Calculated properties

| compound | symmetry | case | functional | remark | surface energy [J/m2] |
|---|---|---|---|---|---|
| HfSi2C3(100) | #44 | t_film = 6.4 Å | DFT (r2SCAN) | - | 2.10 |
| BaSn2Te3(010) | #2 | t_film = 7.0 Å | PET-OMAD-S (machine-learned potential) | - | 0.45 |
| BaY4In5(110) | #123 | t_film = 8.0 Å | PET-OMAD-S (machine-learned potential) | - | 0.79 |
| Co2Cu2Al | I4/mmm | (001) surface, 21.3 Å film | hybrid DFT (HSE06) | doubtful: it includes the strain energy of another functional's geometry | -0.05 |
| PuRh3 | Pm-3m | (111) surface, 11.4 Å film | hybrid DFT (HSE06) | doubtful: it includes the strain energy of another functional's geometry | 1.27 |
| NiAu2Zn2(001) | #12 | t_film = 10.6 Å | DFT (LDA) | doubtful: it includes the strain energy of another functional's geometry | 1.49 |
| ordered Ta0.1Nb0.9(101) | #123 | t_film = 6.4 Å | HISS | doubtful: it includes the strain energy of another functional's geometry | 2.69 |
| RhCu2(0001) | #164 | t_film = 18.8 Å | SevenNet-l3i5 (machine-learned potential) | - | 1.28 |
| Sr3In4Al2 | C2/m | (010) surface, 7.3 Å film | DFT-PBEsol | - | 0.81 |
| HfTi3C2N2 | R3m | (11-20) surface, 7.7 Å film | r2SCAN+SOC | doubtful: it includes the strain energy of another functional's geometry | 3.27 |
| W4Mo3(11-20) | #160 | t_film = 11.1 Å | PET-OMat-S (machine-learned potential) | - | 3.04 |
| Rh2Cu5(001) | #15 | t_film = 10.0 Å | HSEsol | doubtful: it includes the strain energy of another functional's geometry | 2.14 |
| FeCo3Ni3(0001) | #176 | t_film = 10.0 Å | hybrid DFT (HSE06) | doubtful: it includes the strain energy of another functional's geometry | 1.66 |
| LaYNi4Sn2 | P-6m2 | (11-20) surface, 6.5 Å film | vdW-DF | doubtful: it includes the strain energy of another functional's geometry | 1.30 |
| Mn2FeGa | F-43m | (110) surface, 4.0 Å film | hybrid DFT (HSE06) | doubtful: it includes the strain energy of another functional's geometry | 0.67 |
| RhPd4 | R-3m | (10-11) surface, 9.4 Å film | DFT (r2SCAN) | - | 1.87 |
| Sr2Pt4Si3(100) | #119 | t_film = 4.1 Å | DFT-PBEsol | - | 1.19 |
| Y5InTe4(100) | #87 | t_film = 9.6 Å | DFT-PBEsol | - | 0.81 |
| Hf5TiN5(100) | #12 | t_film = 9.4 Å | DFT (r2SCAN) | - | 2.98 |
| TaAgS2(10-10) | #194 | t_film = 5.7 Å | SevenNet-l3i5 (machine-learned potential) | - | 0.91 |
| AuCu3Al2(001) | #141 | t_film = 5.7 Å | HSE12s | doubtful: it includes the strain energy of another functional's geometry | 1.52 |
| BaMgAu(101) | #129 | t_film = 4.0 Å | DFT (r2SCAN) | - | 0.64 |
| Pt8PdAl2(001) | #12 | t_film = 5.9 Å | EAM (force field) | - | 2.05 |
| RhCoPt2 | R-3m | (11-20) surface, 8.1 Å film | DFT-PBEsol | - | 2.48 |
| Pt5Ni4Cu(110) | #123 | t_film = 5.7 Å | DFT (LDA) | doubtful: it includes the strain energy of another functional's geometry | 2.87 |
| ordered In0.75Ga0.25Te(11-20) | #166 | t_film = 4.3 Å | PET-MAD-S 1.6 (machine-learned potential) | - | 0.14 |
| Y3Sc2(11-20) | #166 | t_film = 6.8 Å | rMS-RPBEl | doubtful: it includes the strain energy of another functional's geometry | 1.10 |
| Ta2Rh3(010) | #43 | t_film = 9.8 Å | hybrid DFT (HSE06) | doubtful: it includes the strain energy of another functional's geometry | 2.94 |
| NaTl2CrCl6(10-10) | #164 | t_film = 11.9 Å | DFT (r2SCAN) | - | 0.10 |
| InCrO3(001) | #62 | t_film = 10.3 Å | DFT-PBEsol | not the ground state | 1.50 |
| LaFe2PN(100) | #63 | t_film = 5.6 Å | DFT (r2SCAN) | - | 1.85 |
| La2Ni | C2/m | (110) surface, 10.5 Å film | hybrid DFT (HSE06) | doubtful: it includes the strain energy of another functional's geometry | 0.72 |